Computed values

beta-RuP4 (P-1) | r2SCAN + SOC (remark: The undoped crystal's own electrons and holes change the coefficient by 10 μV/K or more up to 10¹⁸ per cm³ at 900 K, and the second set's often at heavier doping and lower temperature too. Those values hang on the gap, and on giving electrons and holes the same relaxation time. r2SCAN usually makes a gap too narrow. HSE06 gives these bands a gap of 1.92 eV) | undoped Seebeck coefficient with scattering by density of states (900 K) -407 μV/K